[CCSD(T)//ωB97X-D3(BJ)] homogeneous gas-phase protolytic reaction between Hf(CH3O)4 and CH3SH producing Hf(CH3O)3(CH3S) and CH3OH (remark: the same calculation in ωB97M-V missed its lab check on transition metals' reaction enthalpies): reaction enthalpy at 298 K = 46.0 kJ/mol
[r2SCAN-D4//rev-vdW-DF2] gaseous CuC5F6HN2 in the saturated vapor over solid Cu3(C5HF6N2)3 (C5HF6N2 has SMILES FC(F)(F)c1cc(C(F)(F)F)[n-]n1), molecular crystal, space group P-1, 2 formula units per primitive cell (remark: the same calculation in rev-vdW-DF2 missed its lab check on differences between like compounds; melting and decomposition are ignored; this method overstates metal-organics' vapor pressures, on average over tenfold; a very soft mode may overstate the entropy and pressure): mole fraction (at the temperature where the vapor pressure is 1 Torr) = 4e-20
[r2SCAN on HSE06 geometries] hexagonal La2O3 (P-3m1, trigonal), Al-on-La substitution complexed with a N-on-O substitution, charge +2, spin 1/2, on the O site with 4 La at a mean 2.39 Å, about C1 symmetry, nucleus: La with 7 O at 2.39 to 2.75 Å, 5.42 Å from the atom with the most spin (remark: the isotropic part lacks core polarization): isotropic ¹³⁹La hyperfine coupling a = 8.37 MHz, axial ¹³⁹La hyperfine coupling b (A∥ = a + 2b) = 1.73 MHz
[ωB97M-V/SMD//B3LYP-D4] first transition state in the aqueous cleavage of the Si-O bond of Si(OH)3-OGe(OH)3 (a cluster model of SiGe's oxide) by H2PO4⁻, 3 further explicit waters, etchant at 1 mol/L, associative path; at this point: Si-O forms: Si-O Wiberg bond order (bond to the leaving group) = 0.70, intrinsic atomic orbital charge on the central Si = 1.90 e, intrinsic atomic orbital charge on the leaving O = -0.98 e, Si-O Wiberg bond order (forming bond) = 0.26
[PBEsol ΔSCF on r2SCAN geometries] zinc-blende CdTe (F-43m), In on Cd's site next to a vacancy of Te, charge -1, atom: In with 3 Te at 3.10 to 3.16 Å and 2 Cd at 3.66 Å, part of the defect (remark: such values missed their lab check, which had only other elements): core-level In 3d binding-energy shift (relative to In on Cd's site at charge +1) = -1.34 eV
[r2SCAN+rVV10] α-cristobalite SiO2(101) surface with 4.9 single silanol groups per nm², band of the antisymmetric C-H stretch of CH3 bonded to N (the higher in wavenumber of 2 such; 5 modes per cell) at the reacting site after the step O-H* + Mo(NMe2)4 → O-Mo(NMe2)3* + HNMe2, 1.6 nm² cell (remark: not checked against measurements; the product may have lower forms): infrared intensity (per cell, field normal to the surface) = 5.6 km/mol
[G0W0@ωB97X-D3(BJ)//ωB97X-D3(BJ)] gaseous SnCl4(thf), name: tetrachloro(tetrahydrofuran)tin (remark: not checked against measurements): binding energy of occupied level 2 (counted from the highest, with levels of like energy grouped) = 11.3 eV, binding energy of occupied level 3 (counted from the highest, with levels of like energy grouped) = 11.6 eV, binding energy of occupied level 4 (counted from the highest, with levels of like energy grouped) = 12.0 eV, binding energy of occupied level 5 (counted from the highest, with levels of like energy grouped) = 12.1 eV, binding energy of occupied level 6 (counted from the highest, with levels of like energy grouped) = 12.5 eV, binding energy of occupied level 7 (counted from the highest, with levels of like energy grouped) = 13.1 eV
[RPBE on r2SCAN geometries] Ta2N (P-31m, trigonal), Fe-on-N substitution, the lowest of the inequivalent sites (remark: not checked against measurements): solution energy (against bulk Fe and N2) = 5.45 eV
[r2SCAN molecular dynamics] reconstructed clean m-HfO2(001) surface, subsequently with S substituted for O at 11.4 nm⁻², recoil ejection of HfS from the surface, kick along the outward normal to the group HfS as a whole with ligands that it shared with its neighbours, which has 2 Hf-O, 4 Hf-S and 2 S-Hf bonds to the surface and whose Hf lies 1.36 Å below the highest atom, 1.06 nm² cell at 0 K, one trajectory after a recoil of 19.54 eV: magnetic moment within the HfS's atomic spheres (at 106.32 fs) = 0.00 μB, magnetic moment within the HfS's atomic spheres (at 127.17 fs) = 0.00 μB, magnetic moment within the HfS's atomic spheres (at 151.03 fs) = 0.49 μB, magnetic moment within the HfS's atomic spheres (at 178.03 fs) = 0.49 μB, magnetic moment within the HfS's atomic spheres (at 211.03 fs) = 0.58 μB, magnetic moment within the HfS's atomic spheres (at 253.03 fs) = 0.24 μB
[rev-vdW-DF2] the reaction AlH(CH3)* → AlH* + CH3* on Al/Cu-terminated η2-CuAl(001) (axes b < c < a) (remark: this method missed its lab check; the barrier may be too low, as DFT didn't follow the whole path): activation barrier from the adsorbed reactant = 0.76 eV
[PW6B95-D3(BJ)//ωB97X-D3(BJ)] gas-phase ligand exchange Cu(acac)2 + AlI3 → Cu(acac)I + Al(acac)I2, acac: acetylacetonate (remark: not checked against measurements): reaction enthalpy at 298 K = -145.5 kJ/mol
[DFT-PBEsol] S diffusion along the coincidence interface of Ir(111) with Al-terminated α-Al2O3(0001), matched at 3:1 surface cells, rotated by 30°, Al2O3 strained by -1.1% and -1.1% (remark: the same calculation in r2SCAN missed its lab check; an idealized interface; the cell's two interfaces act on each other across the thin layer): migration barrier of the pair of substitutional S and a vacancy on Ir sites (along [-101]) = 2.14 eV, migration barrier of the pair of substitutional S and a vacancy on Ir sites (along [1-21]) = 2.14 eV, migration barrier of the S interstitial or interstitialcy (along [-101]) = 1.26 eV, migration barrier of the S interstitial or interstitialcy (along [1-21]) = 1.26 eV
[DFT (r2SCAN)] BN in the cubic F-43m structure with 6.25% of the B atoms replaced by Be (5.3×10²¹ cm⁻³), periodic array of neutral dopants, at the undoped r2SCAN lattice (remark: not checked against measurements): mean linear lattice strain if the cell were freed = 0.450 %, linear lattice strain per dopant density = 0.85 Å³, calculated change in the band gap from the dopants' lattice strain alone = -0.018 eV
[PBE0-D3(BJ)/SMD//B3LYP-D4] aqueous Si–N bond cleavage in Si(NH2)F2-N(SiH3)2 (Si3N4 cluster model) by H2O with the assistance of H3PO4, 3 further explicit waters, etchant at 1 mol/L, associative path (remark: this method missed its lab check; the change with temperature is unreliable; probably overstates the barrier, as another protonated group would leave first; another of the molecules may react from a side branch more easily; ωB97M-V's Si-N barriers are far below those from measured etch rates): log10 of the Eyring rate per bond in s⁻¹ (80 °C, 1 mol/L of etchant) = 6.2
[rev-vdW-DF2//r2SCAN+rVV10] bixbyite-structure In2O3(111) fluorinated to 3.4 F per nm², reaction In* + THF(g) → In(THF)* at a top In atom (originally bonded to 3 O and 3 F), 1.78 nm² cell (remark: not checked against measurements; a state may be metastable): reaction energy of the ligand's uptake = -0.48 eV
[r2SCAN ΔSCF on r2SCAN+rVV10 geometries] bare Pnma-NiSi(010) (shortest cell edge along b), surface Si atom (bonded to 4 Ni and Si, and to In of the adsorbate; level with the adsorbate-free surface's top heavy atom) beside intact adsorbed InCl3, coverage 0.89 per nm² (remark: its lab check passed, but had no case like this; the thin slab distorts; the surface is metastable, as it has a lower form; partly dissociated, with a bond stretched by over 18%; at best metastable, as a reacted form is lower): core-level Si 2p3/2 binding energy (from the Fermi level, calibrated to one measured line) = 99.36 eV, core-level Si 2p3/2 binding-energy shift (relative to the substrate's own line) = -0.20 eV, initial-state part of the Si 2p3/2 shift (relative to the substrate's own line) = -0.09 eV, final-state (screening) part of the Si 2p3/2 shift (relative to the substrate's own line) = -0.11 eV
[r2SCAN+rVV10 with HSE06 band edges] rock-salt PbS, Mn interstitial defect, with the pure elements as reservoirs (remark: a lower state may be missing; not checked against measurements): formation energy with Fermi level in mid gap = 0.07 eV, most stable charge with Fermi level in mid gap = 2 e
[hybrid DFT (HSE06)] Al8SbAs7 (F-43m), interstitial N, an ordered alloy, with the pure elements as reservoirs (remark: a lower state may be missing; not checked against measurements): formation energy with Fermi level in mid gap = 1.50 eV, most stable charge with Fermi level in mid gap = 0.00 e, formation energy with Fermi level at valence band top (charge +1) = 1.27 eV, formation energy with Fermi level at valence band top (charge 0) = 1.50 eV, formation energy with Fermi level at valence band top (charge -1) = 2.67 eV, formation energy with Fermi level at valence band top (charge -3) = 5.08 eV
[RPBE] a regular Al-Sn bond near the interface of amorphous Al2O3 on SnO(001), 0.7 Å into the SnO from interface 1, total charge 0, reaction: Al-Sn + NH3 → Al-NH2 + H-Sn (remark: one path at one site in one model; may include a change elsewhere in the stack; not checked against measurements): forward barrier = 3.25 eV, reverse barrier = 1.57 eV, reaction energy (final less initial state) = 1.68 eV
[r2SCAN+rVV10] GaMe3 adsorbed on InP(100)-(2×2), ending in P dimers with one H each, coverage 0.72 per nm², intact (remark: at best metastable, as a reacted form is lower in r2SCAN+rVV10): net Bader charge on the adsorbate = -0.14 e, vacuum level shift on adsorption = 0.31 eV
[r2SCAN+rVV10] HNMe2 adsorbed on bare zinc-blende ZnS(110), coverage 0.82 per nm², intact (remark: this method missed its lab check): adsorption energy (negative if bound) = -1.48 eV
[DFT (r2SCAN)] Al2Au (Fm-3m, cubic), vacancy-mediated Fe diffusion, on Al's site, paired with a vacancy of Al: Bader charge of Fe (in the lowest state) = -0.05 e, magnetic moment of Fe (in the lowest state) = 2.56 μB, relaxation volume (in the lowest state) = -5.8 Å³, shortest Fe-Al distance (in the lowest state) = 2.64 Å, shortest Fe-Au distance (in the lowest state) = 2.99 Å
[hybrid DFT (HSE06)] alpha-Al2O3 (R-3c), N on O's site next to Si on Al's site, charge -1, spin 1/2, about C1 symmetry, nucleus: Al with 5 O at 1.87 to 2.01 Å and 1 N at 1.92 Å, 3.25 Å from the atom with the most spin (remark: this charge is never the stable one; the isotropic part lacks core polarization): principal ²⁷Al hyperfine value (smallest in size) = 18.7 MHz, principal ²⁷Al hyperfine value (middle in size) = 18.9 MHz, principal ²⁷Al hyperfine value (largest in size) = 21.8 MHz
[RPBE ΔSCF on r2SCAN+rVV10 geometries] clean (110) surface of tungsten, surface W atom (bonded to 10 W, and to O of the adsorbate; level with the adsorbate-free surface's top heavy atom; one of 2 alike) beside the adsorbed product of the step H2O → OH* + H* (H2O dissociates at a bond to H), coverage 0.88 per nm² (remark: its lab check passed, but had no case like this; the product may have lower forms): core-level W 4f7/2 binding energy (from the Fermi level, calibrated to one measured line) = 31.28 eV, core-level W 4f7/2 binding-energy shift (relative to the substrate's own line) = -0.11 eV
[DFT (r2SCAN)] rutile TiO2, Ni-on-Ti substitution, net spin 1 μB at charge -1 and 2 μB at charge -2 (remark: the carrier changes its orbital on the way; depends on the cell's size; such barriers missed their lab check, and real ones can be far lower): classical capture barrier from the configuration-coordinate curves (electron capture at charge -1) = 0.12 eV, Marcus capture barrier (electron capture at charge -1) = 0.15 eV
[hybrid DFT (HSE06)] 3C-GaP, Pd-on-Ga substitution, net spin 2 μB at charge +1 and 3 μB at charge 0 (remark: the spin is unsure; such values missed their lab check): relaxation energy (charge +1, from the geometry of charge 0) = 0.10 eV, Huang Rhys factor (charge +1, from the geometry of charge 0) = 5.2, effective phonon energy (charge +1, along the +1/0 configuration coordinate) = 17 meV, relaxation energy (charge 0, from the geometry of charge +1) = 0.12 eV, Huang Rhys factor (charge 0, from the geometry of charge +1) = 5.8, effective phonon energy (charge 0, along the +1/0 configuration coordinate) = 19 meV
[TASK] N vacancy near the heterointerface of Al0.5Ga0.5N grown pseudomorphically on GaN(0001), 0.9 Å into the GaN from interface 2, the N face, (000-1), of GaN against Al0.5Ga0.5N, at a site bonded to 1 Al + 3 Ga (remark: one site in one model; one charge is only metastable; the same calculation in HSE06 missed its lab check): transition level above valence band of GaN (+2/+1) = -0.09 eV
[PBE0-D3(BJ)/SMD//B3LYP-D4] Si–Si bond scission in SiF3-SiH3 (Si cluster model) by aqueous F⁻ in the presence of NH4⁺, 3 further explicit waters, etchant at 1 mol/L, its parts already together, associative path (remark: this method missed its lab check): Gibbs energy barrier at 25 °C (largest rise from the reactants or any minimum reached first) = 85.0 kJ/mol, log10 of the Eyring rate per bond in s⁻¹ (25 °C, 1 mol/L of preassociated etchant) = -2.1
[HSE06 ΔSCF on r2SCAN+rVV10 geometries] clean hexagonal 4H-SiC(11-20), C atom (bonded to 3 H and C; one of 2 alike) of intact adsorbed acetylacetone (enol), coverage 0.93 per nm² (remark: not checked against measurements; at best metastable, as a reacted form is lower): core-level C 1s binding-energy shift (relative to C bonded to 3 H and C in gaseous Hacac, a mean over 2 such atoms) = -1.60 eV
[a mean-field microkinetic model on optB88-vdW//rev-vdW-DF2 (worse than guessing on published processes)] thermal ALD of ZrSi2 from the precursor ZrBr4 and the co-reactant SiH3CH3 on Si-terminated ZrSi2(021) (axes c < a < b), doses: 10 Pa for 2 s then 100 Pa for 10 s, with 5 s purges (remark: this model missed its lab check; saturation is unsure, as dense layers rebuild the surface; no growth of ZrSi2, with solid SiC favoured; that may be false, as this functional puts deposition too far uphill): net Si growth per cycle (100 °C) = 0.00 atoms/nm², net Zr growth per cycle (100 °C) = 0.00 atoms/nm²
[hybrid DFT (HSE06)] Zn substituting for Si near the a-SiO2/a-InGaZnO4 interface, 2.3 Å into the amorphous SiO2 from interface 1, at a site bonded to 4 O (remark: one site in one model; includes a wider rearrangement of the stack; involves a charge at which the stack's own anions bond to each other; not converged with the cell's size; this method missed its lab check): transition level above valence band of amorphous SiO2 (+1/0) = 1.93 eV, transition level below conduction band of amorphous SiO2 (+1/0) = 5.54 eV, transition level above valence band of amorphous InGaZnO4 (0/-1) = 2.39 eV, transition level below conduction band of amorphous InGaZnO4 (0/-1) = 0.23 eV, transition level above valence band of amorphous SiO2 (0/-1) = 2.92 eV, transition level below conduction band of amorphous SiO2 (0/-1) = 4.55 eV
[DFT (r2SCAN)] amorphous InGaZnO_x (In/Ga/Zn molar ratio 2/3/1), H atom (neighbours In at 1.86 Å (which has 4 O), In at 1.96 Å (5 O); nearest O at 2.39 and 2.57 Å) at interstitial H (charge -1; as H on metal; nearest metals In at 1.9 Å, In at 2.0 Å, Ga at 2.7 Å, In at 3.1 Å and Zn at 3.2 Å) (remark: such values missed their lab check, which had only other elements; a learned potential made the glass; usually not the lowest form at this charge; includes a lasting rearrangement of the glass): quadrupole coupling C_Q of ²H = 0.064 MHz, field-gradient asymmetry η = 0.05